DFT results

DFT-HSE06 run on near-interface O vacancy in a-SiO2/β-Ga2O3(010), site 0.9 Å inside β-Ga2O3, measured from interface 1, coordinated by 3 Ga (remark: one site in one model; this method missed its lab check; includes rebonding) finished: ΔQ (+2/0) = 15.7 amu^½ Å
DFT-r2SCAN run on wurtzite BeO (P63mc), interstitial H, net spin 0 μB at charge +1 and 1 μB at charge 0, in a metastable form at charge 0 (remark: one charge is never the lowest (negative U)) finished: ΔQ (+1/0) = 2.01 amu^½ Å, maximum atomic displacement between charge states +1 and 0 = 0.39 Å
DD-r²SCAN run on c-BN, H_{i}, spin magnetic moments of 1 and 0 μB in charge states 0 and -1, respectively, metastable in charge state -1 finished: ΔQ (0/-1) = 0.89 amu^½ Å, maximum atomic displacement between charge states 0 and -1 = 0.17 Å
DFT-r2SCAN run on rutile SnO2 (P42/mnm), Re on Sn's site, net spin 0 μB at charge +3 and 1 μB at charge +2 (remark: one charge would lose its carrier to a band) finished: ΔQ (+3/+2) = 1.99 amu^½ Å, maximum atomic displacement between charge states +3 and +2 = 0.09 Å
HISS run on wurtzite AlN (P63mc), Ca on Al's site next to a vacancy of Al, net spin 2 μB at charge -2 and 1 μB at charge -3, in a metastable form at charge -2 (remark: the pair isn't bound at some charges) finished: ΔQ (-2/-3) = 1.31 amu^½ Å, maximum atomic displacement between charge states -2 and -3 = 0.12 Å
DFT-HSE06 run on cubic diamond (C), W_{C}, net magnetization 2 μB (q = 0), 1 μB (q = -1) finished: ΔQ (0/-1) = 0.19 amu^½ Å, maximum atomic displacement between charge states 0 and -1 = 0.01 Å
DD-r²SCAN run on 4H-SiC, (Cl_{C} + F_{i}) complex, at the h site of C, total magnetic moment 1 μ_B for q = +1 and 0 μ_B for q = 0 finished: ΔQ (+1/0) = 0.94 amu^½ Å, maximum atomic displacement between charge states +1 and 0 = 0.12 Å
HISS run on rhombohedral lanthanum aluminum oxide, substitutional bismuth on the aluminum site, M_tot = 1 μ_B at q = +1, M_tot = 0 μ_B at q = 0 (remark: one charge is never the lowest (negative U)) finished: ΔQ (+1/0) = 4.34 amu^½ Å, maximum atomic displacement between charge states +1 and 0 = 0.36 Å
DFT-HSE06 run on alpha-Al2O3 (R-3c), Y on Al's site next to a vacancy of O, net spin 1 μB at charge -1 and 0 μB at charge -2 (remark: the spin is unsure) finished: ΔQ (-1/-2) = 1.61 amu^½ Å, maximum atomic displacement between charge states -1 and -2 = 0.19 Å
DFT-HSE06 run on ZrHfO4 (Pc), (V_{O} + V_{Zr}) complex, O site, 2 Hf + 1 Zr neighbours at a mean 2.11 Å, net moment 1 μB at charge +1 and 0 μB at charge 0, metastable form at charge 0 finished: ΔQ (+1/0) = 2.89 amu^½ Å, maximum atomic displacement between charge states +1 and 0 = 0.28 Å
DFT-HSE06 run on O_i near the a-HfO2/a-Al2O3 interface, inside the amorphous HfO2 film, 5.8 Å off interface 1, +2 state bonded to 3 hafnium and 1 oxygen, -2 state bonded to 4 hafnium (remark: one site in one model; a metastable level; includes a wider rearrangement of the stack; the defect moves or rebonds away from this site; not converged with the cell's size; its depth differs with its charge; this method missed its lab check; includes rebonding) finished: ΔQ (0/-1) = 32.0 amu^½ Å
DFT-HSE06 run on ZnGaInO4 (P2/m), (Sn_{In} + V_{Zn}) complex, cation-ordered structure, In site coordinated by 6 O, average distance 2.19 Å, total magnetic moment 1 μB for q = 0 and 0 μB for q = -1 (remark: one charge is never the lowest (negative U)) finished: ΔQ (0/-1) = 4.00 amu^½ Å, maximum atomic displacement between charge states 0 and -1 = 0.28 Å
HISS run on monoclinic HfO2 (P21/c), Ca on Hf's site next to interstitial F, net spin 0 μB at charge -1 and 1 μB at charge -2 (remark: the same atoms are lower as another defect; it has rearranged away from the named sites; one charge is never the lowest (negative U)) finished: ΔQ (-1/-2) = 4.24 amu^½ Å, maximum atomic displacement between charge states -1 and -2 = 0.55 Å
DFT-r2SCAN run on Si2N2O (Cmc2_1), vanadium-on-Si substitution, net magnetization 0 μB (q = +1), 1 μB (q = 0) finished: ΔQ (+1/0) = 1.36 amu^½ Å, maximum atomic displacement between charge states +1 and 0 = 0.17 Å
DFT-HSE06 run on monoclinic ZrO2 (P21/c), Bi on Zr's site, net spin 0 μB at charge +1 and 1 μB at charge 0 (remark: one charge is never the lowest (negative U)) finished: ΔQ (+1/0) = 1.52 amu^½ Å, maximum atomic displacement between charge states +1 and 0 = 0.14 Å
DFT-HSE06 run on interstitial O near the interface of a-SiO2 on a-InGaZnO4 (interface model 2), distance to interface 2 = 1.9 Å, in a-SiO2, CN(O) = 1 at q = +1, CN(In) = 1 and CN(Si) = 1 at q = -2 (remark: one site in one model; includes a wider rearrangement of the stack; the defect moves or rebonds away from this site; not converged with the cell's size; this method missed its lab check; includes rebonding) finished: ΔQ (0/-2) = 27.9 amu^½ Å
DFT-r2SCAN run on zinc-blende GaP (F-43m), vacancy of P, net spin 0 μB at charge -1 and 1 μB at charge -2 (remark: one charge is never the lowest (negative U)) finished: ΔQ (-1/-2) = 3.48 amu^½ Å, maximum atomic displacement between charge states -1 and -2 = 0.19 Å
HISS run on ZnO, Bi_{Zn}, net magnetization 0 μB (q = +3), 1 μB (q = +2) finished: ΔQ (+3/+2) = 6.32 amu^½ Å, maximum atomic displacement between charge states +3 and +2 = 0.69 Å
DFT-HSE06 run on bixbyite In2O3 (Ia-3), Mg_{In}, In site surrounded by 6 O atoms averaging 2.19 Å away, m_tot(q = 0) = 1 μB, m_tot(q = -1) = 0 μB, q = -1 not in its ground-state configuration (remark: the same atoms are lower as another defect) finished: ΔQ (0/-1) = 2.65 amu^½ Å, maximum atomic displacement between charge states 0 and -1 = 0.27 Å
DD-r²SCAN run on β-Ga2O3 (C2/m), Se_{O}, O site surrounded by 4 Ga atoms averaging 2.01 Å away, m_tot(q = +4) = 0 μB, m_tot(q = +3) = 1 μB, q = +3 not in its ground-state configuration (remark: it has rearranged away from the named sites; one charge is never the lowest (negative U); an unsure charge correction) finished: ΔQ (+4/+3) = 4.00 amu^½ Å, maximum atomic displacement between charge states +4 and +3 = 0.36 Å
DD-r²SCAN run on low quartz (SiO2), (Zr_{Si} + H_{i}) complex, spin magnetic moments of 1 and 0 μB in charge states 0 and -1, respectively, metastable in charge state 0 (remark: one charge is never the lowest (negative U)) finished: ΔQ (0/-1) = 4.38 amu^½ Å, maximum atomic displacement between charge states 0 and -1 = 1.03 Å
DFT-HSE06 run on GaN, (F_{N} + S_{N}) complex, spin magnetic moments of 0 and 1 μB in charge states +3 and +2, respectively, metastable in charge state +3 (remark: one charge is never the lowest (negative U); the pair isn't bound at some charges) finished: ΔQ (+3/+2) = 4.06 amu^½ Å, maximum atomic displacement between charge states +3 and +2 = 0.62 Å
HSE06+D3(BJ) run on interstitial oxygen near the interface between amorphous Al2O3 and monolayer MoS2, inside the amorphous Al2O3 film, 5.5 Å off interface 1, +1 state bonded to 2 aluminum and 1 oxygen, -2 state bonded to 3 aluminum (remark: one site in one model; a metastable level; its depth differs with its charge; this method missed its lab check; includes rebonding) finished: ΔQ (0/-1) = 16.7 amu^½ Å
DFT-r2SCAN run on beta-Si3N4 (P63/m), C on Si's site, net spin 1 μB at charge +1 and 0 μB at charge 0 (remark: one charge would lose its carrier to a band) finished: ΔQ (+1/0) = 3.76 amu^½ Å, maximum atomic displacement between charge states +1 and 0 = 0.66 Å
HISS run on zircon-type HfSiO4, N_{O}, net magnetization 1 μB (q = 0), 0 μB (q = -1) finished: ΔQ (0/-1) = 2.70 amu^½ Å, maximum atomic displacement between charge states 0 and -1 = 0.14 Å
DFT-r2SCAN run on CdTe, Ta_{Cd}, net magnetization 0 μB (q = +3), 1 μB (q = +2) finished: ΔQ (+3/+2) = 3.33 amu^½ Å, maximum atomic displacement between charge states +3 and +2 = 0.08 Å
DFT-r2SCAN run on molybdenite (MoS2) (P6_3/mmc), V_{S}, net magnetization 0 μB (q = 0), 1 μB (q = -1) (remark: may be a broken-symmetry spin state) finished: ΔQ (0/-1) = 1.22 amu^½ Å, maximum atomic displacement between charge states 0 and -1 = 0.07 Å
DFT-HSE06 run on zircon-type ZrSiO4, P_{Si}, spin magnetic moments of 1 and 0 μB in charge states -2 and -3, respectively, metastable in charge state -2 (remark: it has rearranged away from the named sites; one charge is never the lowest (negative U)) finished: ΔQ (-2/-3) = 3.49 amu^½ Å, maximum atomic displacement between charge states -2 and -3 = 0.42 Å
DFT-HSE06 run on Ga_Si substitutional defect near the SiO2/GaN interface, polar-face model, 1.3 Å into amorphous SiO2 from interface 2 (N face, (000-1), of GaN), site bonded to 1 N + 3 O (remark: one site in one model; involves a charge at which the stack's own anions bond to each other; this method missed its lab check; includes rebonding) finished: ΔQ (+1/-1) = 7.7 amu^½ Å
DD-r²SCAN run on rutile (TiO2), Cu_{Ti}, spin magnetic moments of 5 and 4 μB in charge states +2 and +1, respectively, metastable in charge state +1 (remark: the same atoms are lower as another defect; depends on the cell's size) finished: ΔQ (+2/+1) = 3.19 amu^½ Å, maximum atomic displacement between charge states +2 and +1 = 0.21 Å
DFT-HSE06 run on H_i near the Al2SiO5/GaN(0001) interface, 2.5 Å into the amorphous Al2SiO5 from interface 1, the Ga face, (0001), of GaN against Al2SiO5, bonded to 1 O at charge +1, bonded to 1 Al + 1 Si at charge -1 (remark: one site in one model; a metastable level; includes a wider rearrangement of the stack; this method missed its lab check; includes rebonding) finished: ΔQ (0/-1) = 17.4 amu^½ Å
DFT-HSE06 run on O interstitial near the Si(111) interface with SiO2, d = 6.2 Å from interface 1 into a-SiO2, bonding: 2 Si (q = 0), 2 Si (q = -2) (remark: one site in one model; includes a wider rearrangement of the stack; the defect moves or rebonds away from this site; not converged with the cell's size; its depth differs with its charge; this method missed its lab check; includes rebonding) finished: ΔQ (0/-2) = 26.8 amu^½ Å